Calculated properties

formula & system & functional & remark & energy change from the stoichiometric interface (relative to O2 at 0 K, uncorrected) [eV per O added] \\
\hline
short-circuited Mo(110)/HfO2(001)/Mo(110) capacitor with a polar Pca2_1 film & 8 cation planes thick, bcc Mo strained to fit the film, abrupt single-domain model, polarization counted from cubic fluorite, with 1/2 O added for each outermost cation at its top interface, polarized away from the top interface & r2SCAN+rVV10 & not checked against measurements; includes any change in the interface's reconstruction & -4.36 \\